Simulation summary

Calculations on the Bi-C pair ($\mathrm{Bi_{Si}}$–$\mathrm{C_{Si}}$) in c-Si (lowest-energy configuration for each charge state) with DFT-HSE06 (remark: a charge isn't stable at this strain) yield a thermodynamic transition level 0/-1 above the valence band edge for +2% biaxial strain on (001), in the most stable defect orientation of 0.817 eV.